Simulation summary

Formula; Symmetry; Method; Result; measured
tetragonal Sc3Ge2; I4/mcm; r2SCAN; "mass per unit volume 4.64 g cm⁻³; energy relative to the most stable decomposition products 52 meV/atom; cohesive energy (E_coh) 4.84 eV per atom; N(EF) 0.47 per eV per atom"; -
rhombohedral Cu2Ge2Te3; R3; r²SCAN+rVV10; "mass per unit volume 5.99 g cm⁻³; energy relative to the most stable decomposition products 37 meV/atom; cohesive energy (E_coh) 3.47 eV per atom; N(EF) 0.01 per eV per atom"; -
orthorhombic VCrGe2; Amm2; r2SCAN; "mass per unit volume 6.34 g cm⁻³; energy relative to the most stable decomposition products 79 meV/atom; cohesive energy (E_coh) 4.07 eV per atom; N(EF) 0.47 per eV per atom"; -
monoclinic PtWCl6; C2/m; r2SCAN; "mass per unit volume 4.73 g cm⁻³; energy relative to the most stable decomposition products 67 meV/atom; cohesive energy (E_coh) 3.54 eV per atom"; -
MgNiGe3As4; P-1; r²SCAN+rVV10; "mass per unit volume 5.28 g cm⁻³; energy relative to the most stable decomposition products 61 meV/atom; cohesive energy (E_coh) 3.66 eV per atom; N(EF) 0.12 per eV per atom"; -
monoclinic SrCoMoN3; C2/m; r2SCAN; "mass per unit volume 5.33 g cm⁻³; cohesive energy (E_coh) 4.92 eV per atom"; -
trigonal Mn2WO6; P321; r²SCAN+U; "mass per unit volume 6.66 g cm⁻³; energy relative to the most stable decomposition products 57 meV/atom"; -
tetragonal Mn2Zn3Sb4; P-4m2; r²SCAN+rVV10; "mass per unit volume 6.57 g cm⁻³; energy relative to the most stable decomposition products 194 meV/atom; cohesive energy (E_coh) 2.51 eV per atom; N(EF) 0.44 per eV per atom"; -
SrCuZnF7; P21/c; r2SCAN; "mass per unit volume 4.49 g cm⁻³; energy relative to the most stable decomposition products -10 meV/atom; cohesive energy (E_coh) 4.06 eV per atom"; -
orthorhombic CuPdO2; Fmmm; r²SCAN+U; "mass per unit volume 7.20 g cm⁻³; energy relative to the most stable decomposition products 21 meV/atom"; -
tetragonal TiCrMnC; P4/nmm; PBEsol; "mass per unit volume 6.46 g cm⁻³; energy relative to the most stable decomposition products 70 meV/atom; N(EF) 0.56 per eV per atom"; -
monoclinic Ni4Pd; Cm; r²SCAN+rVV10; "mass per unit volume 9.97 g cm⁻³; energy relative to the most stable decomposition products 36 meV/atom; cohesive energy (E_coh) 4.79 eV per atom; N(EF) 1.16 per eV per atom"; -
orthorhombic TaPd2Se4; Pbam; r²SCAN+rVV10; "mass per unit volume 8.23 g cm⁻³; energy relative to the most stable decomposition products 91 meV/atom; cohesive energy (E_coh) 4.57 eV per atom; N(EF) 0.43 per eV per atom"; -
Cu2HfO3; P-1; r2SCAN; "mass per unit volume 8.16 g cm⁻³; energy relative to the most stable decomposition products 103 meV/atom; cohesive energy (E_coh) 5.83 eV per atom"; -
orthorhombic Y2MgO4; Imm2; r2SCAN; "mass per unit volume 4.81 g cm⁻³; energy relative to the most stable decomposition products 76 meV/atom; cohesive energy (E_coh) 6.58 eV per atom"; -
monoclinic Fe5N; P2/m; r2SCAN; "mass per unit volume 7.32 g cm⁻³; energy relative to the most stable decomposition products 16 meV/atom; cohesive energy (E_coh) 4.74 eV per atom; N(EF) 0.41 per eV per atom"; -
Sr2SbF; P4/nmm; r2SCAN; "mass per unit volume 4.74 g cm⁻³; energy relative to the most stable decomposition products 35 meV/atom; cohesive energy (E_coh) 4.11 eV per atom"; -
cubic ZrOsTe; F-43m; r2SCAN; "mass per unit volume 10.73 g cm⁻³; energy relative to the most stable decomposition products 196 meV/atom; cohesive energy (E_coh) 5.91 eV per atom"; -
monoclinic Zn2Sb2S5; C2/c; r²SCAN+rVV10; "mass per unit volume 4.42 g cm⁻³; energy relative to the most stable decomposition products 65 meV/atom; cohesive energy (E_coh) 3.25 eV per atom"; -
triclinic zinc aluminum sulfide; P1; r2SCAN; "mass per unit volume 2.46 g cm⁻³; energy relative to the most stable decomposition products 124 meV/atom; cohesive energy (E_coh) 4.00 eV per atom"; ZnAl2S4 (wurtzite, P63mc): density 2.65 g/cm³ (experimental density)
monoclinic AlSbF8; C2/m; r2SCAN; "mass per unit volume 3.84 g cm⁻³; energy relative to the most stable decomposition products 27 meV/atom; cohesive energy (E_coh) 4.28 eV per atom"; -
monoclinic Ca2Pd2O5; Pm; r2SCAN; "mass per unit volume 5.49 g cm⁻³; energy relative to the most stable decomposition products 54 meV/atom; cohesive energy (E_coh) 4.72 eV per atom"; -
monoclinic NbWS5; P2_1; r²SCAN+rVV10; "mass per unit volume 5.36 g cm⁻³; energy relative to the most stable decomposition products 45 meV/atom; cohesive energy (E_coh) 5.27 eV per atom"; -
tetragonal zirconium(IV) fluoride; I4_1/amd; r²SCAN+rVV10; "mass per unit volume 4.67 g cm⁻³; cohesive energy (E_coh) 5.94 eV per atom"; "ZrF4 (C2/c): cohesive energy 5.85 eV per atom (heats of formation); ZrF4 (monoclinic, C2/c): density 4.6 g/cm³ (single crystal)"